Calculated properties

Formula; Space group; Theory; d_min(Zn–any atom) [Å]
ordered Mg0.5Zn0.5O; Pm; PBEsol; 1.965